DFT (LDA) run on trigonal NbW3S5Te3 (space group #156), +3% (0001) biaxial strain finished: calculated band gap Eg = 0.00 eV
hybrid DFT (HSE06) run on orthorhombic RbAu2As (space group #63) finished: calculated band gap Eg = 1.52 eV
hybrid DFT (HSE06) run on tetragonal Sr2Ag2MnO2Se2 (space group #139) finished: calculated band gap Eg = 0.00 eV
hybrid DFT (HSE06) run on trigonal Sc2CuInO5 (space group #156), external pressure of 6 GPa finished: calculated band gap Eg = 0.25 eV
SCAN run on orthorhombic Au2B (space group #58), external pressure of 4 GPa finished: calculated band gap Eg = 0.00 eV
hybrid DFT (HSE06) run on monoclinic CuZnS2O8 (space group #12), +1.5% (001) biaxial strain finished: calculated band gap Eg = 3.08 eV
v2-sregTM run on tetragonal RaCrS2 (space group #129), ferromagnetic (100) planes stacked antiferromagnetically finished: calculated band gap Eg = 0.22 eV
hybrid DFT (HSE06) run on tetragonal InBi (space group #129), +2.4% (110) biaxial strain finished: calculated band gap Eg = 0.00 eV